{"compound": "CrF3", "space_group": "R-3c", "system": "neutral Cr interstitial, 32-atom cell", "method": "r²SCAN", "remark": "doubtful", "calculated largest energy gap near the Fermi level [eV]": 1.157}
{"compound": "Heusler LiPd2Ga", "space_group": "Fm-3m", "method": "DFT-LDA", "calculated band gap [eV]": 0.00}
{"compound": "In₂YN₃(010) surface", "space_group": "#71", "system": "7.2 Å thick film", "method": "PET-OMAD-S+D3(BJ) (machine-learned potential)", "specific surface energy [J m-2]": 1.40}
{"compound": "Ga₃PAsSb", "space_group": "#156", "system": "neutral P on the As site, vs. pure elements, 24 atoms/cell", "method": "PBE+D3(BJ)", "remark": "doubtful: it includes the strain energy of another functional's geometry", "defect formation energy [eV]": -0.10}